DFT results

Sn4Ga5 (space group I4/mmm)
functional: r²SCAN
plasma energy: 10.00 eV
root-mean-square Fermi velocity: 14.4 ×10⁵ m/s
product of electrical resistivity ρ and carrier mean free path λ: 7.39 ×10⁻¹⁶ Ω m²
ωp,min: 9.97 eV
highest plasma frequency ωp in any direction: 10.06 eV
figure of merit ρλ along the optimal transport axis: 7.28 ×10⁻¹⁶ Ω m²

CuAs (space group P63/mmc)
functional: r²SCAN
plasma energy: 7.57 eV
root-mean-square Fermi velocity: 8.89 ×10⁵ m/s
product of electrical resistivity ρ and carrier mean free path λ: 8.03 ×10⁻¹⁶ Ω m²
ωp,min: 7.38 eV
highest plasma frequency ωp in any direction: 7.95 eV
figure of merit ρλ along the optimal transport axis: 7.24 ×10⁻¹⁶ Ω m²